DFT results

Task: estimate the PBEsol+D3(BJ) result for orthorhombic BeCd3Se2Te2 (space group #42) (remark: doubtful: it includes the strain energy of another functional's geometry).
Answer: energy of mixing ΔE_mix (reference states: Be2SeTe and Cd2SeTe, both in space group P-4m2) 11.08 meV atom⁻¹